evGW0@r2SCAN gives Y₅InN₆ (No. 10) a calculated lowest direct bandgap of 1.232 eV.
GGA-PBEsol predicts that Ta₅Pd (No. 123) has a lowest optical phonon frequency at Γ (imaginary shown as negative) of 72.39 1/cm.
LDA gives TaNb (No. 65) a near-Fermi-level density of states (DOS, window half-width ≈ 0.2 eV) of 1.381 states/eV per atom and a mean carrier speed at the Fermi energy of 5.511 10⁵ m/s.
GGA-PBEsol gives Ti₃C₂V (No. 194) a lowest optical phonon frequency at Γ (imaginary shown as negative) of 40.09 1/cm.
In the lab, MgTe (wurtzite, P63mc) shows a density of 3.86 g/cm³ (calculated (X-ray) density). HSE predicts that magnesium telluride (No. 36) has a lattice parameter a of 4.577 Å, a unit cell dimension b of 7.926 Å, a c of 7.446 Å, a calculated density of 3.735 g/cc, an average nearest-neighbor distance ⟨dNN⟩ of 2.798 Å and an average distance from Te to its 4 nearest neighbors of 2.799 Å.
r²SCAN gives AlZn₂SbSO₅ (No. 1) a calculated density of 5.484 g/cc, an average nearest-neighbor distance ⟨dNN⟩ of 1.937 Å, a lattice parameter a of 5.211 Å, a unit cell dimension b of 5.332 Å, a c of 5.532 Å and a ⟨dNN⟩ (Al site, 5-fold coordination) of 1.976 Å.
HSE predicts that PbSbO₂F (No. 11) has a calculated lowest direct bandgap of 3.877 eV.
In experiments on GaP (F-43m), the band gap is 2.3 eV (zincblende, 300 K). rSCAN predicts that zinc-blende GaP (F-43m) has a calculated energy band gap of 1.9 eV.
PET-OMat-S (machine-learned potential) predicts that Cr2Mn3Al (P4/mmm) (at 20 GPa) has a V/N of 11 Å³/atom.
GGA-PBEsol gives Mg₃ZrTi₂N₆ (No. 12) a compression modulus of 203 GPa.
vdW-DF predicts that In₄SSe₃Te₂ (No. 160) has a calculated energy band gap of 0.0 eV.
GGA-PBEsol predicts that In₃B₃AlAs₇ (No. 160) has a V/N of 21 Å³/atom.
r²SCAN predicts that InGa2AlSb4 (I-4) (+1% uniaxial strain along [110]) has a strain averaged over the two transverse directions of -0.244 %.
PET-OMat-S (machine-learned potential) predicts that HfZrRh₆ (No. 123) has a compression modulus of 217 GPa.
rev-vdW-DF2 gives titanium monotelluride (No. 109) (constrained to the HfTe lattice) a lowest optical phonon frequency at Γ (imaginary shown as negative) of 96.49 1/cm.
DD-PBE0 gives Ca₄PCl₅ (No. 12) (-2% [100] uniaxial strain) a calculated energy band gap of 3.9 eV.
N12 gives lead(IV) sulfide (No. 140) a V/N of 23 Å³/atom.
HSE gives Sr₄N₂HI (No. 166) a calculated lowest direct bandgap of 2.911 eV, a polycrystalline shear modulus in the Voigt-Reuss-Hill approximation of 28.74 GPa, a Hill-averaged Young's modulus of 70.74 GPa, a stiffness matrix element C11 of 97.42 GPa, a stiffness matrix element C12 of 29.31 GPa and a stiffness matrix element C13 of 19.56 GPa.
LDA gives MgCdSeTe (No. 24) a directional harmonic mean hole mass ⟨1/mh*⟩⁻¹ of 0.290 m0.
SevenNet-0 (machine-learned potential) gives Pd₆In₃Hf₂Ga (No. 65) a V/N of 18 Å³/atom.
PET-OMat-S (machine-learned potential) gives V₂Mn₃Al (No. 65) ([100] axis strained by +1.6%, remaining dimensions unchanged) a lowest optical phonon frequency at Γ (imaginary shown as negative) of 170.7 1/cm.
LDA predicts that Cu2GaBS4 (I-42m) has a V/N of 16 Å³/atom.
LDA gives InGaTe2 (I4/mcm) (-1.5% uniaxial strain along [100]) (remark: without LO-TO splitting) a highest Γ-point phonon frequency of 223 1/cm.
r²SCAN gives NbRuIrCo (No. 47) (external pressure of 3 GPa) a near-Fermi-level density of states (DOS, window half-width ≈ 0.2 eV) of 0.766 states/eV per atom and a mean carrier speed at the Fermi energy of 4.323 10⁵ m/s.